Calculated properties

Crystal	Space group	Method	Magnetization M [μB per atom]
BaGeC	Immm	r2SCAN+rVV10	0.0